Calculated properties

According to r²SCAN+rVV10, an α-In2Se3-type monolayer of Ga2Se3 at the transition state of uniform polarization reversal (the polar form is taken with its fourfold metal below and sixfold above, doped by two symmetric gates, carriers at 300 K, atoms held fixed) (remark: not checked against measurements) has an electronic free energy relative to its polar form with 10×10¹³ holes per cm² of -24.79 meV per 5-atom cell, an electronic free energy relative to its polar form with 3×10¹³ holes per cm² of 19.22 meV per 5-atom cell, an electronic free energy relative to its polar form with 1×10¹³ holes per cm² of 34.44 meV per 5-atom cell, an electronic free energy relative to its polar form with no carriers of 42.47 meV per 5-atom cell, an electronic free energy relative to its polar form with 1×10¹³ electrons per cm² of 45.65 meV per 5-atom cell and an electronic free energy relative to its polar form with 3×10¹³ electrons per cm² of 52.01 meV per 5-atom cell.